Simulation summary

Task: estimate the r2SCAN+D3(BJ) result for a zinc-for-gallium substitution (Zn(Ga)) in GaIn₃Se₄ [No. 156] (substitution level 1/4).
Answer: substitution energy 0.5 eV

Task: estimate the PET-OMat-S (machine-learned potential) result for AsCoHf [No. 62].
Answer: formation energy -0.8 eV/atom

Q: What does LDA give for a calcium-for-scandium substitution (Ca(Sc)) in AgBa₂O₄Sc [No. 123] (substitution level 1/4)?
A: The theoretical widest gap near the Fermi level is 1.978 eV and the theoretical gap between filled and empty levels is 0.000 eV.

Task: estimate the HISS+SOC result for the (100) surface of CsKPdH4 [I-4m2] (12.1 Å film).
Answer: ionization potential 5.6 eV

Task: estimate the r2SCAN result for a thin film exposing the (110) face of CuScY (thickness ≈ 12 Å, indices referred to the ordered cell, Zn substituted for the outermost Cu).
Answer: work function 3.4 eV

Task: estimate the r2SCAN+rVV10 result for a nickel-for-silicon substitution (Ni(Si)) (4-fold site) in Pt₂ScSi₂ [No. 129] (substitution level 1/16).
Answer: density of states within about 0.4 eV of the Fermi level 0.481 states/eV per atom

Task: estimate the r2SCAN result for CsH₅KN [No. 8] (remark: doubtful: the cell and its end members may not have kept one structure).
Answer: energy of mixing from Cs2NH5 and K2NH5 in the Cm structure 7.381 meV/atom

Task: estimate the mBEEF result for Al₄NiPtRu₂ [No. 25].
Answer: volume 13 Å³/atom

Task: estimate the rVV10 result for MoNbSe₃Te [No. 31].
Answer: bulk modulus 43 GPa

Q: What does HLE17 give for a neutral Cs vacancy in Cs2SbOF5 [I4mm] (36-atom cell)?
A: The net spin moment of the cell is 1.031 μB and the largest spin moment on one atom is 0.277 μB.

Task: estimate the LDA result for C₂VW [No. 123].
Answer: density of states within about 0.4 eV of the Fermi level 0.567 states/eV per atom

Task: estimate the HSE06 result for the (1 0 0) Cd₂S₂TeZn surface [No. 44] (slab thickness = 4.1 Å).
Answer: electron affinity 3.2 eV

Q: What does r2SCAN+rVV10 give for a platinum-for-palladium substitution (Pt(Pd)) in NbPdSi [No. 62] (substitution level 1/8)?
A: The density of states within about 0.4 eV of the Fermi level is 0.521 states/eV per atom.

Task: estimate the PBEsol+DMFT result for a (10-10) film of Ti6SnSb2 (about 12 Å thick (on the ordered crystal's own axes), with Zr for the outermost Ti).
Answer: largest lasting moment of a d shell in the paramagnet 0.413 μB, largest instantaneous moment of a d shell 1.712 μB and mass enhancement of the quasiparticles 1.226

Task: estimate the PBEsol result for a magnesium-for-aluminum substitution (Mg(Al)) in AlIn₂Sb₃ [No. 36] (substitution level 1/4).
Answer: density of states within about 0.4 eV of the Fermi level 0.341 states/eV per atom

Q: What does r2SCAN+SOC give for the (0 1 0) MgRhY surface [No. 62] (slab thickness = 8.1 Å)?
A: The work function is 3.4 eV.